Computed values

Cu2 O2 Sr1 (space group I41/amd), +0.8% [110] uniaxial strain; rigid-ion Morse (force field) (remark: doubtful: it relaxed to a cell whose proportions differ from the given one's by over 8%); volume 13.7 Å³/atom
F4 La4 S1 Se3 (space group Fmm2); vdW-DF2; formation energy -3.25 eV/atom
Ge1 V7 (space group Pm-3); HSE06; lowest optical phonon at the zone centre (negative if imaginary) 138.6 cm⁻¹
Cs2 K1 La3 Te6 (space group C2/m); HISS+SOC; computed band gap 2.17 eV
Au1 Rb1 Se2 Te1 (space group C2/c); PBEsol; hole mass (harmonic mean over directions) 0.528 m_e; shear modulus (Hill average) 8.39 GPa; Young's modulus (Hill average) 21.98 GPa; highest zone-centre vibration of the computed cell 228.3 cm⁻¹; Poisson's ratio (Hill average) 0.309; longitudinal speed of sound in a polycrystal 2.204 km/s
Ba2 Zn3 (space group Immm); MACE-MPA-0 (machine-learned potential); shear modulus (Hill average) 8.85 GPa; Young's modulus (Hill average) 23.66 GPa; Poisson's ratio (Hill average) 0.336; longitudinal speed of sound in a polycrystal 2.649 km/s; transverse speed of sound in a polycrystal 1.315 km/s; elastic Debye temperature 140.6 K
TaPd2 (space group Cmcm); MACE-MPA-0 (machine-learned potential) (remark: doubtful); shear modulus (Hill average) 69.42 GPa; Young's modulus (Hill average) 188.2 GPa; highest zone-centre vibration of the computed cell 208.6 cm⁻¹; Poisson's ratio (Hill average) 0.355; longitudinal speed of sound in a polycrystal 4.784 km/s; transverse speed of sound in a polycrystal 2.267 km/s
Ge2 Mo2 Si1 Ti3 W1 (space group Amm2); HSE06; bulk modulus 197 GPa